binary-encounter-Bethe (BEB) theory on G0W0 levels//ωB97X-D3(BJ) run on gaseous NI3, name: nitrogen triiodide (remark: not checked against measurements) finished: total cross section for ionization by electron impact at 70 eV = 18.1 Å², total cross section for ionization by electron impact at 100 eV = 16.7 Å², total cross section for ionization by electron impact at 200 eV = 12.2 Å², total cross section for ionization by electron impact at 500 eV = 6.73 Å², total cross section for ionization by electron impact at 1000 eV = 3.97 Å²